{"compound": "initially unpassivated InP(110) with iodine adsorbed to an areal density of 5.4 atoms/nm²", "system": "1.47 nm² cell", "method": "r²SCAN+rVV10", "remark": "a rebuilt layer, which a real surface needn't reach; from a provisional projection", "mean ICOHP per I-In bond, added I with 2 In neighbors [eV]": -3.43, "mean BO(I–In) by ICOBI, added I bonded to 2 In": 0.63}
{"compound": "(100) surface of Si0.5Ge0.5 whose dimers each carry OH on silicon and H on germanium, on alternate sides of the row", "system": "etch step (*Ge)2(*GeH)Si(OH) + H2O(g) + H2O(g) → (*Ge)2Si(OH)2 + *GeH2 + H2O(g) (H2O breaking the Si-Ge dimer bond, with a second H2O as the proton's relay), at the Si that starts bonded to O at 1.66, Ge at 2.39, Ge at 2.39 and Ge at 2.46 Å, whose 2.46 Å bond breaks, 1.22 nm² cell", "method": "r²SCAN+rVV10", "remark": "one random arrangement of the alloy", "change in outward dipole moment per cell from the initial surface to the transition state [e Å]": 0.21, "Hirshfeld partial charge on the reacting germanium in the transition state [e]": -0.09, "Hirshfeld partial charge on the reacting silicon in the transition state [e]": 0.28, "change in supercell dipole along the outward surface normal, from the pre-reaction surface to the post-reaction surface free of gaseous products [e Å]": -0.16}
{"compound": "SeH(hmds) + e⁻ → SeH + hmds⁻ DEA channel in the gas phase", "system": "hmds: bis(trimethylsilyl)amido", "method": "ωB97M-V//ωB97X-D3(BJ)", "remark": "not checked against measurements", "thermochemical threshold Eth(0 K) [eV]": -0.08}
{"compound": "one V atom on free-standing monolayer 1H-WS2 with O in place of one S of the upper face", "method": "RPBE on r²SCAN+rVV10 geometries", "remark": "not checked against measurements; assumes that the spin changes freely", "activation energy for passing through the sheet from above, starting from the landing site [eV]": 3.34, "permeation barrier through the sheet from the lower side, relative to the adsorption site where the atom lands [eV]": 3.34}
{"compound": "monoclinic ZrO2", "space_group": "P21/c", "system": "F on O's site next to Ti on Zr's site, charge +1, on the O site with 3 Zr at 2.05 to 2.16 Å, atom: O with 1 Ti at 1.88 Å and 2 Zr at 2.17 to 2.21 Å, 1.9 Å from the defect", "method": "PBEsol ΔSCF on r²SCAN geometries", "remark": "such values missed their lab check", "O 1s binding energy shift with respect to the corresponding site in the pristine bulk [eV]": 0.31, "O 1s XPS chemical shift vs. the mean of all oxygen sites in the defect-free crystal [eV]": 0.09}
{"compound": "CH3CH2I* → C2H5* + I* on Rh(111) with 5.0 × 10¹⁴ I atoms/cm² present beforehand", "system": "1.01 nm² cell", "method": "r²SCAN+rVV10//rev-vdW-DF2", "remark": "the same calculation in rev-vdW-DF2 missed its lab check on clean surfaces' barriers; any barrier to entering the layer is left out; the slab's lower magnetic state isn't used", "transition-state level on the energy profile, with the gas-phase reactant as zero [eV]": 0.05}
{"compound": "P3̅m1 HfS2 with Ta at 6.2×10²⁰ cm⁻³ on 4.17% of Hf sites", "system": "bulk layered crystal, periodic array of neutral dopants, at the undoped r2SCAN+rVV10 lattice, site symmetry -3m, no spin-orbit coupling", "method": "r²SCAN on r²SCAN+rVV10 geometries", "remark": "not checked against measurements; another form is close in energy, and other methods may prefer it; its carriers are neither clearly free nor bound", "computed mean position of the majority-spin Ta d level in the band gap with respect to the valence band top [eV]": 1.31, "computed Ed,min − EV for the majority-spin Ta d level in the gap [eV]": 1.08, "computed maximum energy of the majority-spin Ta d-derived gap states above the VBM [eV]": 1.51, "filling fraction of the majority-spin Ta d state in the bandgap [%]": 53, "localization on Ta of the majority-spin Ta d level in the gap [%]": 40}
{"compound": "AlN (aluminum nitride)", "system": "Ga_Al-N_i associate, charge +2, spin 1/2, about C1 symmetry, nucleus: Ga with 3 N at 1.86 to 1.87 Å, part of the defect, 2.44 Å from the atom with the most spin", "method": "PBEsol on HSE06 geometries", "remark": "the isotropic part lacks core polarization", "gallium-69 contact hyperfine constant [MHz]": 1.62, "b(⁶⁹Ga) (axial hf term, A∥ = a + 2b) [MHz]": 0.23}
{"compound": "Co(CO)3(NO)* → Co(CO)2(NO)* + CO* on the (100) face of CoSi, Co/Si-terminated, with 12.8 H nm⁻² preadsorbed", "system": "1.17 nm² cell", "method": "harmonic transition-state theory on r²SCAN+rVV10//rev-vdW-DF2", "remark": "the same calculation in rev-vdW-DF2 missed its lab check on clean surfaces' barriers; the layer rearranges into a higher form than its reference, and a lower one may exist; the barrier may be far too high, as the top wasn't joined to the reactant; no saddle, as the path falls straight to the products; the slab's lower magnetic state isn't used; may be too fast, as any rise to the separated fragments isn't counted", "log10(sr) at 300 °C, with sr the reactive sticking coefficient without blocking by the layer": -0.2}
{"compound": "Ge–N bond cleavage in GeF3-NH2 (a cluster model of an oxidized germanium nitride surface) by HCl in aqueous solution", "system": "3 further explicit waters, etchant at 1 mol/L, its parts already together, associative path", "method": "DLPNO-CCSD(T)/CBS//B3LYP-D4 plus ωB97M-V/SMD solvation", "remark": "this method missed its lab check", "G_rel of the reactant complex (RC) at 25 °C, with the infinitely separated reactants set to zero [kJ/mol]": 29.0, "G(first intermediate, adduct) − G(separated reactants) at 25 °C [kJ/mol]": -7.8, "relative Gibbs energy of the adduct INT2 (25 °C, separated reactants as zero) [kJ/mol]": -37.5, "ΔG(isolated reactants → TS3) at 25 °C with the Ge-O bond forming in TS3 [kJ/mol]": -32.9, "relative free energy ΔG of the adduct INT3 at 25 °C with the separated reactants as reference [kJ/mol]": -71.3, "G(TS4) − G(separated reactants), Ge-N breaks, 3 H transfers, 25 °C [kJ/mol]": 15.6}
{"compound": "ordered AlSb0.75As0.25", "space_group": "No. 215", "system": "Cr_i defect, an ordered alloy, with the pure elements as reservoirs", "method": "r²SCAN+rVV10 with HSE06 band edges", "remark": "a lower state may be missing; not checked against measurements", "ΔHf (EF = E_VBM + Eg/2) [eV]": 1.30, "equilibrium charge state for a mid-gap Fermi level [e]": 1}
{"compound": "pristine (110) surface of rutile SnO2", "system": "ordered monolayer of the phosphonic acid C2H7O3P (R-PO(OH)2 → RPO3H* + H*, R = ethyl, H* on a surface anion)", "method": "optB88-vdW on rev-vdW-DF2 geometries", "remark": "this kind of calculation missed its lab check; sensitive to the slab's thickness; at one density or more, not every molecule is bonded to the surface; at one density or more, a proton has passed between the heads, so the equation gives their average form; at one density or more, protons moved, so the layer isn't quite the equation's product", "grafting density giving the lowest per-molecule energy (of 2.33, 3.11 and 4.66) [molecules/nm²]": 2.33}
{"compound": "4H-silicon carbide", "space_group": "No. 186", "system": "S_Si defect, 4H polytype, charge -1, spin 1/2, on the quasi-cubic site of Si, about Cs symmetry, nucleus: Si with 4 C at 1.88 to 1.89 Å, 1.88 Å from the atom with the most spin, mean of 2 alike", "method": "DD-PBE0 on HSE06 geometries", "remark": "the isotropic part lacks core polarization", "isotropic ²⁹Si hyperfine parameter A_iso [MHz]": 8.51, "²⁹Si anisotropic hyperfine parameter b (with A∥ = a + 2b) [MHz]": -1.07}
{"compound": "Mg-Ta co-doped Pbcn Hf0.5Zr0.5O2 (3.12 cat.% Mg, 6.25 cat.% Ta)", "system": "stress-free, one quasi-random Zr15Hf14Ta2MgO64 cell", "method": "DFT-PBEsol", "remark": "not checked against measurements", "smallest pseudocubic lattice constant [Å]": 4.926, "pseudocubic lattice parameter bpc, with apc ≤ bpc ≤ cpc [Å]": 5.188, "longest cell edge in the pseudocubic setting [Å]": 5.687}
{"compound": "zircon-type hafnium silicate", "system": "La_Hf defect, charge 0, spin 1/2, about C1 symmetry, nucleus: O with 1 Si at 1.59 Å, 1 Hf at 2.11 Å and 1 La at 2.45 Å, 2.41 Å from the atom with the most spin", "method": "DFT-HSE06", "remark": "the defect's images may have set the spin's place", "principal component of A(¹⁷O) with the smallest absolute value [MHz]": 10.6, "¹⁷O principal hyperfine coupling constant (middle by magnitude) [MHz]": 10.8, "oxygen-17 hyperfine interaction tensor eigenvalue farthest from zero [MHz]": -37.1, "core contribution to the ¹⁷O Fermi contact term [MHz]": 13.3}
{"compound": "hydroxylated α-cristobalite SiO2(101) with 4.9 single silanols per nm²", "system": "etch step (*O)3SiF + HF(g) + HF(g) → (*O)2SiF2 + *OH + HF(g) (HF breaking the Si-O back bond, with a second HF as the proton's relay), 1.63 nm² cell", "method": "RPBE//r²SCAN+rVV10", "remark": "not checked against measurements", "total adsorption energy of both molecules before reaction, negative if bound [eV]": -0.70, "ΔE (separated reactants → separated products) [eV]": 0.72, "reaction energy from the separated reactants to the separated products, at the best site found [eV]": -0.07, "reaction energy before product desorption, relative to the separated reactants [eV]": 0.61}
{"compound": "ZrF4 (β polymorph), (100) surface", "system": "ligand transfer F* + CH3COOH → CH3COO* + HF, which hands CH3COO to a top Zr atom (originally bonded to 6 F), 1.54 nm² cell", "method": "HSE06-D3(BJ)//r²SCAN+rVV10", "remark": "r2SCAN+rVV10 missed its lab check on barriers; a lower path may exist; the product has a lower form", "effective barrier including desorption, defined as the largest rise from any state to a later state [eV]": 1.91}
{"compound": "atomic H adsorbed on Al-terminated θ-CuAl2(001) precovered with 1.1 iPr-amd per nm²", "system": "1.83 nm² cell, iPr-amd: N,N'-diisopropylacetamidinate", "method": "r²SCAN+rVV10//rev-vdW-DF2", "remark": "the same calculation in rev-vdW-DF2 missed its lab check on clean surfaces", "energy of formation from H2(g) [eV]": -0.18}
{"compound": "V at the Σ19 (116)[1-10] STGB in bcc Mo", "system": "one solute atom per 0.61 nm²", "method": "DFT-r2SCAN", "remark": "this method missed its lab check", "segregation energy at the most stable site, relative to a substitutional site in bulk Mo (negative = favorable segregation) [eV]": -0.30}
{"compound": "the aqueous cleavage of the Ge-Ge bond of Ge(OH)F2-GeH3 (a cluster model of germanium) by HF2⁻", "system": "3 further explicit waters, etchant at 1 mol/L, associative path", "method": "ωB97M-V/C-PCM//B3LYP-D4", "remark": "this method missed its lab check; the change with temperature is unreliable; B3LYP-D4 and ωB97M-V disagree, so the saddle may be misplaced; ωB97M-V's barriers for Ge and SiGe are far above those from measured etch rates", "common logarithm of the transition-state theory (TST) rate per bond per second in 1 molar etchant at 80 °C": -8.0}
{"compound": "clean AlAs(110)", "system": "band of the skeletal bend at C bonded to As and three C (mixed with the rock of CH3 bonded to C; the lower in wavenumber of 2 such; 2 modes per cell) at the reacting site after the step AsH2C(CH3)3(g) → AsHC(CH3)3* + H* (at two bonded surface atoms (bare Al and bare As)), 1.4 nm² cell", "method": "r²SCAN+rVV10", "remark": "not checked against measurements; the product may have lower forms", "infrared intensity I⊥ (per cell, field perpendicular to the surface plane) [km/mol]": 0.1}
{"compound": "diffusion of the interstitial H along the coincidence interface of tetragonal MoSi2(110) with two sheets of graphene", "system": "matched at 4:13 surface cells, rotated by 13.9°, graphene strained by 2.1% and 1.8%", "method": "r²SCAN+rVV10", "remark": "the same calculation in r2SCAN missed its lab check; an idealized interface", "diffusion barrier along [-111] [eV]": 0.68, "activation energy for in-plane migration normal to [-111] [eV]": 0.68, "migration barrier along the easiest direction, referenced to bulk [eV]": 0.31, "migration barrier in the easiest direction minus the bulk's, plus the segregation energy [eV]": -0.93}
{"compound": "amorphous In-Ga-Zn oxide (In:Ga:Zn = 1:3:6)", "system": "O atom (bonded to 1 In and 3 Zn; to 1 In, 1 Ga and 2 Zn without the defect; 3.60 Å from the defect) at an O vacancy (charge 0; the missing O was bonded to 2 Ga and 1 Zn; nearest metals Ga at 1.0 Å, Ga at 2.0 Å, Zn at 2.4 Å, Zn at 3.1 Å and Zn at 3.6 Å)", "method": "LAK on r²SCAN geometries", "remark": "such values missed their lab check; a learned potential made the glass; the sign means little, as η is near 1", "electric quadrupole coupling constant C_Q of the O-17 nucleus [MHz]": -1.74}
{"compound": "corundum (alumina)", "system": "Ge_Al-Zr_Al associate, charge -2, atom: Ge with 3 O at 2.03 to 2.04 Å and 1 Al at 2.48 Å, part of the defect", "method": "PBEsol ΔSCF on r²SCAN geometries", "remark": "such values missed their lab check", "Ge 2p core-level binding energy shift relative to substitutional Ge on the Al site in charge state +1 [eV]": -4.73}
{"compound": "tetragonal barium titanate", "system": "Ir_Ba defect, with the pure elements as reservoirs", "method": "DFT-HSE06", "remark": "the perfect host is probably unstable at 0 K; a hybrid suits this metal reservoir poorly; not checked against measurements", "formation energy in the 0 charge state with the Fermi level at the valence band maximum [eV]": 7.92, "formation energy in the -1 charge state with the Fermi level at the valence band maximum [eV]": 10.44}
{"compound": "reaction Al(C2H5)3* → Al(C2H5)2* + C2H5* on Al-terminated RuAl(100) precovered with 2.5 acac per nm²", "system": "1.61 nm² cell, acac: acetylacetonate", "method": "optB88-vdW//rev-vdW-DF2", "remark": "the same calculation in rev-vdW-DF2 missed its lab check on clean surfaces' barriers; the clean surface's cell may differ in width", "change in transition-state energy from the clean surface, with both energies relative to the gas [eV]": 0.73}
{"compound": "F- and NH-containing amorphous Si3N4 after atomic rearrangement", "system": "one impact of a neutral 35 eV Ar atom, incident along the normal, on a line that passes 1.77 Å from H 0.7 Å above the top and 1.30 Å from N at the top, slab at 0 K, at the moment of the greatest force on the projectile", "method": "r²SCAN molecular dynamics", "remark": "one trajectory, not a mean; a learned potential made the glass", "F_net on the projectile [eV/Å]": 30.4, "separation between the projectile and its nearest Si neighbour [Å]": 1.66, "depth of the incident particle beneath the highest host atom (negative when above) [Å]": 0.03, "Ek(projectile) [eV]": 9.26}
{"compound": "V_O near the HfO2/GaN(0001) interface", "system": "3.0 Å into the amorphous HfO2 from interface 1, the Ga face, (0001), of GaN against HfO2, at a site bonded to 3 Hf", "method": "DFT-r2SCAN", "remark": "one site in one model; one charge is only metastable; the glass itself may hold the carrier; the defect moves or rebonds away from this site; a lower structure may be missing; the same calculation in HSE06 missed its lab check", "+2/0 CTL relative to the GaN VBM [eV]": 3.32}
{"compound": "amorphous In-Ga-O with In:Ga = 2:1", "system": "13 non-hydroxyl O atoms (those within 4 Å of the defect) at interstitial H (charge +1; as a hydroxyl; nearest metals In at 2.5 Å, In at 2.7 Å, In at 2.7 Å, In at 2.8 Å and In at 2.9 Å)", "method": "DFT-r2SCAN", "remark": "not checked against measurements; a learned potential made the glass; without the cell's charged background, about 0.2 eV higher per unit of positive charge", "mean initial-state chemical shift in O 1s binding energy with respect to the same sites in the defect-free host [eV]": 0.12}
{"compound": "amorphous In-Zn oxide (In:Zn = 5:1)", "system": "O atom (bonded to 3 In; 3.26 Å from the defect) at an O vacancy holding one H (charge +1; as H on metal; the missing O was bonded to 3 In; nearest metals In at 2.1 Å, In at 2.3 Å, In at 2.4 Å, Zn at 3.1 Å and In at 3.8 Å)", "method": "HSE06 on r²SCAN geometries", "remark": "such values missed their lab check; a learned potential made the glass", "electric quadrupole coupling constant C_Q of the O-17 nucleus [MHz]": -5.23}
{"compound": "ZnTe (F-43m) with As on 1.56% of the Te sites (2.8×10²⁰ cm⁻³)", "system": "periodic array of neutral dopants, at the undoped r2SCAN+rVV10 lattice, no spin-orbit coupling", "method": "DFT-r2SCAN", "remark": "the same calculation in HSE06 missed its lab check", "computed Δ(EC − EV) on doping for the host-like band edges [eV]": -0.040}
{"compound": "one additional N atom incorporated in an amorphous Ti35Si22N43 matrix", "system": "in one cell, at the most stable site, with nearby atoms Si 1.69, Ti 1.98, Ti 2.04, Ti 2.11 Å away, without zero-point energy", "method": "PBEsol on rescaled r²SCAN geometries", "remark": "not checked against measurements; a learned potential made the glass", "energy change per atom on dissolving from N2 gas into the most stable site [eV]": -1.55}